## o-hafnium oxide [Pca2_1, no. 29], Zr–Mg complex (Zr_Hf–Mg_Hf), most stable configuration of each charge state
DD-r2SCAN results
remark: not checked against measurements
lowest principal elastic dipole moment at charge 0 (positive sign: defect expands the lattice): -2.9 eV
middle principal value of the elastic dipole tensor P_ij at q = 0 (positive = expands the crystal): 5.7 eV
highest principal component of the elastic dipole tensor, P_max (charge state 0, positive for expansion of the host): 10.5 eV

## wurtzite GaN [P63mc], F on N's site next to Ge on Ga's site, in its lowest form at each charge
r²SCAN results
remark: not checked against measurements
lowest principal elastic dipole moment at charge +1 and E_F = E_v (positive sign: defect expands the lattice): 3.1 eV
middle eigenvalue of the elastic dipole tensor, charge state +1, E_F at the valence band maximum (positive for lattice expansion): 6.2 eV
elastic dipole tensor, max. principal value (q = +1, E_F at VBM, > 0 for expansion): 13.1 eV

## 4H-SiC [P63mc], C on Si's site next to a vacancy of Si, in its lowest form at each charge
r²SCAN results
remark: the spin is unsure; not checked against measurements
lowest principal elastic dipole moment at charge 0 (positive sign: defect expands the lattice): -14.8 eV
middle principal value of the elastic dipole tensor P_ij at q = 0 (positive = expands the crystal): -8.1 eV
highest principal component of the elastic dipole tensor, P_max (charge state 0, positive for expansion of the host): -5.4 eV